Calculated properties

GGA-PBE gives GeInSbSe4 (space group I-4m2) a mean atomic volume of 26 Å3/atom.
PBEsol+D3(BJ) gives SiO2 (space group I-4) an electron band mass of 0.56 m₀. When SiO2 (amorphous) is measured, the electron mass is 0.5 m_e (film, tunnelling effective mass, thermally grown thin oxide, Fowler-Nordheim tunnelling).
r²SCAN gives AgIn (space group C2/m) (remark: without LO-TO splitting) a highest optical phonon frequency at Γ of 156 cm⁻¹.
GGA-PBE predicts that TiWO5 (titanium tungsten oxide) (space group I4mm) has a theoretical bandgap of 0.7 eV.
WC predicts that intermetallic Fe3Co3Pt2 (space group Pmmm) has a net spin moment of 1.7 μB/atom.
MACE-MPA-0 (machine-learned potential) gives intermetallic MoRu (space group P-6m2) a mean atomic volume of 15 Å3/atom.
PBE+D3(BJ) predicts that ordered GaTe0.5Se0.5 (space group P3m1) (under biaxial strain of +1.6% in the (0001) plane) has a mean atomic volume of 28 Å3/atom.
GGA-PBE predicts that C15 LaNi2 (space group Fd-3m) (+1.5% biaxial strain in the (111) plane, other dimensions held) (remark: without LO-TO splitting) has a highest optical phonon frequency at Γ of 191 cm⁻¹.
r²SCAN gives ordered In0.5Ga0.25Al0.25O (space group P-3m1) (remark: doubtful: it includes the strain energy of another functional's geometry) an E_form of -2.0 eV/atom.
r²SCAN gives ferroelectric orthorhombic hafnium(IV) oxide a maximum first-shell O–neighbour separation r_max of 2.234 Å.
DFT-LDA predicts that tetragonal ZrOS (space group P4/nmm) (-2.4% biaxial strain in the (110) plane) has an electron band mass of 0.40 m₀.
WC gives Na2PdC2 (sodium palladium carbide) (space group P-3m1) (under biaxial strain of +1.2% in the (0001) plane) (remark: doubtful) a hole effective mass m_h* harmonically averaged over directions of 0.749 m₀.